Crystal; Case; Theory; Remark; Result
polar orthorhombic (Pca21) HfO2 with Lu on 12.5% of the cation sites and compensating vacancies on 3.12% of the O sites; stress-free, one quasi-random Hf28Lu4O62 cell; r2SCAN+rVV10; not checked against measurements; "Hill bulk modulus 217 GPa; Hill shear modulus 96 GPa"
amorphous InZnO_x (In/Zn = 1/2); "O atom (bonded to 1 In and 2 Zn; to 2 In and 2 Zn without the defect; 3.82 Å from the defect) at an O vacancy holding two H (charge +2; as one H on metal and a hydroxyl; the missing O was bonded to 2 In and 2 Zn; nearest metals Zn at 2.0 Å, In at 2.1 Å, In at 2.6 Å, Zn at 3.0 Å and Zn at 3.0 Å)"; DFT-r2SCAN; "not checked against measurements; a learned potential made the glass; without the cell's charged background, about 0.2 eV higher per unit of positive charge; with the core hole its sign may differ"; "initial-state O 1s binding-energy shift (relative to its element's mean in the defect-free film) 0.23 eV; initial-state O 1s binding-energy shift (relative to the same atom without the defect) -0.13 eV"